Simulation summary

Within r2SCAN, orthorhombic nickel silicide Ni5Si2 (space group No. 66) is found to have a magnetic moment of 0.00 μB per atom.

cubic zirconium iridium nitride Zr4Ir2N (space group No. 227) was studied in r2SCAN, where its magnetic moment equals 0.00 μB per atom.

Within HSE06, orthorhombic lead zirconium titanium oxide Pb3ZrTi2O9 (space group No. 25) is found to have a magnetic moment of 0.00 μB per atom.

In experiments on Fe0.75Rh0.25 (alloy), the saturation moment per atom is 2.39 μB (0 K). Within r2SCAN, tetragonal intermetallic Fe3Rh (space group No. 123) is found to have a magnetic moment of 2.41 μB per atom.